First-principles data

Calculations on ZrTiPt2Si2 [R3m] with PBEsol yield a directional harmonic mean hole mass ⟨1/mh*⟩⁻¹ of 0.623 m_0.

With r2SCAN+D3(BJ), we obtain for CCl₃F₃Ge [C2/m, no. 12] (on the lattice of CCl3F3Si) (remark: doubtful) a directional harmonic mean hole mass ⟨1/mh*⟩⁻¹ of 3.474 m_0.

Calculations on C₈H₆N₂O₂S₄ [P1̄, no. 2] with r2SCAN+D3(BJ) yield a directional harmonic mean hole mass ⟨1/mh*⟩⁻¹ of 0.830 m_0.

With r2SCAN, we obtain for Li₃NbS₂Se₂ [Cmm2, no. 35] (+1.6% biaxial strain in the (100) plane, other dimensions held) (remark: doubtful) a directional harmonic mean hole mass ⟨1/mh*⟩⁻¹ of 1.944 m_0.

With mTASK, we obtain for BaLaPSe [R3m] a directional harmonic mean hole mass ⟨1/mh*⟩⁻¹ of 0.690 m_0.

With r2SCAN, we obtain for Mg3ZnHg2S4Se2 [P1] a directional harmonic mean hole mass ⟨1/mh*⟩⁻¹ of 0.516 m_0.

With r2SCAN, we obtain for PbGe₃SSe₃ [Cm, no. 8] (remark: doubtful: it relaxed to a cell whose proportions differ from the given one's by over 8%) a directional harmonic mean hole mass ⟨1/mh*⟩⁻¹ of 0.345 m_0, a shear modulus (VRH average) of 18.51 GPa, an E_VRH of 46.82 GPa, a νH of 0.265 and a polycrystalline longitudinal sound velocity of 3.159 km/s.

Calculations on C16H12N8Se2 [P-1] with SOGGA (remark: doubtful) yield a directional harmonic mean hole mass ⟨1/mh*⟩⁻¹ of 3.728 m_0.

With PBEsol, we obtain for PbCuSeF [P4/nmm, no. 129] a directional harmonic mean hole mass ⟨1/mh*⟩⁻¹ of 0.850 m_0, a shear modulus (VRH average) of 21.80 GPa, an E_VRH of 59.56 GPa, a c11 of 121.1 GPa and a c12 of 53.23 GPa.

Calculations on ordered Sc₀.₅Ga₀.₅N [P3m1, no. 156] (at 1.5 GPa) with GLLB-SC yield a directional harmonic mean hole mass ⟨1/mh*⟩⁻¹ of 2.377 m_0.

With rev-vdW-DF2, we obtain for alpha-As₂Te₃ [C2/m, no. 12] (+3% shear strain between [001] and [010]) (remark: doubtful: the gap is so narrow that the bands may be inverted) a directional harmonic mean hole mass ⟨1/mh*⟩⁻¹ of 0.117 m_0. Experiment gives unstrained As2Te3 (C2/m) a hole mass of 0.5 m_e.

Calculations on GeTi4C4Sn [I-4] with PBEsol (remark: doubtful) yield a directional harmonic mean hole mass ⟨1/mh*⟩⁻¹ of 0.512 m_0.

With revTPSS, we obtain for SrNiTeO₆ [P312, no. 149] a directional harmonic mean hole mass ⟨1/mh*⟩⁻¹ of 3.195 m_0.

Calculations on Hf₂TiSiO₈ [Cmm2, no. 35] (-3% biaxial strain in the (001) plane) with PBEsol yield a directional harmonic mean hole mass ⟨1/mh*⟩⁻¹ of 2.065 m_0, a strain-induced change in total energy of 26.97 meV/atom and an avg. in-plane stress (+ = tension) of -13.73 GPa.

With PBEsol, we obtain for BaRhO₆I [P312, no. 149] (at 5 GPa) (remark: doubtful: two programs disagree under PBEsol) a directional harmonic mean hole mass ⟨1/mh*⟩⁻¹ of 2.289 m_0.

With LDA, we obtain for SnPbMg2Se2Te2 [P3m1] (-3% biaxial strain in the (0001) plane) a directional harmonic mean hole mass ⟨1/mh*⟩⁻¹ of 0.483 m_0.

With PBEsol+D3(BJ), we obtain for As₂S₃ [P2₁/m, no. 11] (on the lattice of Sb2S3) a directional harmonic mean hole mass ⟨1/mh*⟩⁻¹ of 0.351 m_0.

With LDA, we obtain for CdSn₃O₄ [P4mm, no. 99] a directional harmonic mean hole mass ⟨1/mh*⟩⁻¹ of 0.914 m_0.

With GLLB-SC, we obtain for GeH₃Br [Cmc2₁, no. 36] (remark: doubtful) a directional harmonic mean hole mass ⟨1/mh*⟩⁻¹ of 1.576 m_0.

With r2SCAN, we obtain for LiAgIn₂Se₄ [I4̄, no. 82] a directional harmonic mean hole mass ⟨1/mh*⟩⁻¹ of 0.452 m_0, a shear modulus (VRH average) of 14.23 GPa, an E_VRH of 38.24 GPa, a c11 of 51.14 GPa and a c12 of 33.65 GPa.

Calculations on Ge₂HCl₅ [P2₁/c, no. 14] with r2SCAN+D3(BJ) yield a directional harmonic mean hole mass ⟨1/mh*⟩⁻¹ of 2.842 m_0.

With PBEsol, we obtain for K2LiAg3V2O8 [P-4] (+1% biaxial strain in the (001) plane) a directional harmonic mean hole mass ⟨1/mh*⟩⁻¹ of 1.502 m_0, a strain-induced change in total energy of 0.492 meV/atom and an avg. in-plane stress (+ = tension) of 0.553 GPa.

With PBEsol, we obtain for CdLa₂MnO₆ [R3, no. 146] (R3 order with 57% unlike pairs) (remark: doubtful) a directional harmonic mean hole mass ⟨1/mh*⟩⁻¹ of 4.766 m_0.

With vdW-DF-C09, we obtain for C₄₆H₅₄Si₂ [P1̄, no. 2] (at 2 GPa) (remark: doubtful) a directional harmonic mean hole mass ⟨1/mh*⟩⁻¹ of 2.370 m_0.